Calculated properties

Task: estimate the ωB97M-V/C-PCM//B3LYP-D4 result for the aqueous cleavage of the Si-O bond of Si(NH2)(OH)2-OSiH3 (a cluster model of silicon oxynitride) by HO2⁻ (keeping its O-O bond) (3 further explicit waters, etchant at 1 mol/L, associative path) (remark: this method missed its lab check).
Answer: Gibbs free energy of the reactant complex relative to the separated reactants at 25 °C -9.4 kJ/mol, G(TS1) − G(separated reactants) for Si–O bond formation with H transfer at 25 °C 37.6 kJ/mol, G_rel of the 1st intermediate (adduct, T = 25 °C, referenced to separated reactants) 4.2 kJ/mol, Gibbs free energy of the second transition state (H transfer) relative to the separated reactants at 25 °C 20.2 kJ/mol, second-intermediate free energy referenced to the free reactants (adduct, 25 °C) -0.6 kJ/mol and Gibbs free energy of TS3 (Si-O bond formation) relative to the separated reactants at 25 °C 31.0 kJ/mol

Q: What does GGA-PBEsol give for Mn substituting for Ni at the coincidence interface of Si-terminated NiSi2(111) with O-terminated α-quartz SiO2(0001) (one solute atom per 0.88 nm², matched at 7:4 surface cells, rotated by 19.1°, SiO2 strained by 2.4% and 2.4%) (remark: the same calculation in r2SCAN missed its lab check; an idealized interface, with no sites tried inside the SiO2; the partner has distorted; the conductor would break within itself first; the bare oxygen-rich face may have a lower form)?
A: The Rice-Wang change in work of separation per solute atom, solute on the NiSi2 fracture surface (negative if embrittling) is 0.53 eV.

Q: What does r2SCAN molecular dynamics give for the recoil ejection of GeCl from the surface of Cl-covered Ge(111) with one Cl adsorbed on each first-layer Ge atom (kick along the outward normal to the group GeCl as a whole, which has 3 Ge-Ge bonds to the surface and whose Ge lies 2.16 Å below the highest atom, 1.25 nm² cell at 0 K, one trajectory after a recoil of 5.81 eV)?
A: The maximum atomic displacement in the slab as the GeCl clears the surface is 0.33 angstrom.

Task: estimate the GGA-PBEsol result for the band of the antisymmetric Hf-Cl stretch of Cl bonded to Hf (one mode per cell) at the reacting site before the step O-HfCl3* + MeOH → O-HfCl2(OMe)* + HCl (earlier: HfCl4 binds at O-H and loses Cl as HCl) on hydroxylated α-cristobalite SiO2(101) (single silanols, 4.9 OH/nm²) (1.6 nm² cell) (remark: not checked against measurements; less sure, as it couples to atoms that were held).
Answer: out-of-plane IR intensity per cell 5.2 km/mol

Task: estimate the PBEsol ΔSCF on r2SCAN+rVV10 geometries result for a Cl atom (bonded to Si; one of 2 alike) of intact adsorbed SiHCl3 on hydroxylated wurtzite ZnO(0001), with 5.6 bridging OH per nm² (coverage 0.92 per nm²) (remark: its lab check passed, but had no case like this; the slab has an unscreened polarization field; the slab's own field lowers the top's lines by roughly 0.2 eV against the substrate's; at best metastable, as a reacted form is lower; a bond of the surface opens).
Answer: Cl 2p3/2 core ionization energy (relative to the vacuum level of the surface with no adsorbate, calibrated using one experimental peak) 202.57 eV

Task: estimate the ωB97M-V/C-PCM//B3LYP-D4 result for hydrolytic Si–O bond cleavage in the titanium silicate cluster Si(OH)3-OTi(OH)3 with aqueous H3O⁺ as the acid (3 further explicit waters, etchant at 1 mol/L, associative path) (remark: this method missed its lab check; the metal has fewer neighbors than in many solids, so may react far more easily than its film; the metal may hold too few waters; forms with a further bridge, which can be much lower, were left out).
Answer: Gibbs free energy of activation ΔG‡ at 25 °C for the greatest climb from the reactants or any previously reached minimum 52.5 kJ/mol and log10(k_Eyring/s⁻¹) per bond at 25 °C with 1 mol/L etchant 3.6

Task: estimate the LAK on r2SCAN geometries result for an In atom (bonded to 5 O at 2.04 to 2.25 Å) in a-InGaZnO (In:Ga:Zn = 5:1:6) (defect-free, quenched sample 5) (remark: such values missed their lab check, which had only other elements; a learned potential made the glass).
Answer: quadrupole coupling constant C_Q of ¹¹⁵In -127 MHz

Task: estimate the ωB97M-V//r2SCAN+rVV10 result for the reaction Ca* + 2 F* + CO(g) → Ca vacancy + CaF2(CO)(g) at a top Ca atom (originally bonded to 7 F) on (111) CaF2 (1.52 nm² cell) (remark: not checked against measurements).
Answer: net reaction energy per atom removed 6.34 eV

Task: estimate the RPBE-D3(0) on r2SCAN+rVV10 geometries result for one S atom on free-standing graphene with a 21.8° tilt boundary of pentagons and heptagons (remark: r2SCAN+rVV10 missed the one such barrier measured; bonds of the sheet break open; partly strain, at r2SCAN+rVV10's lattice constant).
Answer: ΔE from the free atom to the saddle point for through-sheet diffusion 3.59 eV and transmission transition-state energy referenced to the adsorbed atom on the undefected layer 4.20 eV

Q: What does G0W0@ωB97X-D3(BJ)//ωB97X-D3(BJ) give for gaseous NiCl2(NMe3) (name: dichloro(trimethylamine)nickel) (remark: not checked against measurements)?
A: The binding energy of occupied level 7, counted from the highest, with levels of like energy grouped is 11.3 eV, the binding energy of occupied level 8, counted from the highest, with levels of like energy grouped is 11.3 eV, the binding energy of occupied level 9, counted from the highest, with levels of like energy grouped is 11.4 eV, the binding energy of occupied level 10, counted from the highest, with levels of like energy grouped is 11.5 eV, the binding energy of occupied level 11, counted from the highest, with levels of like energy grouped is 11.5 eV and the binding energy of occupied level 12, counted from the highest, with levels of like energy grouped is 11.8 eV.

Task: estimate the GGA-PBEsol result for an individual Ni atom on the (100) surface of Ag (remark: the same calculation in r2SCAN+rVV10 missed its lab check on metal adatoms).
Answer: adsorption energy relative to the free atom (negative = bound) -3.555 eV

Task: estimate the HSE06//r2SCAN+rVV10 result for the reaction O(surface) + 2 HF(g) → 2 F(surface) + H2O(g) on (0001) face of hexagonal La2O3, initially bare, after each of 3.3 O per nm² is replaced by 2 F (1.20 nm² cell) (remark: not checked against measurements; a rebuilt layer, which a real surface needn't reach).
Answer: ΔE_r averaged over coverage from 0 to this value -3.27 eV and average reaction energy from 1.7 per nm² to this coverage -4.05 eV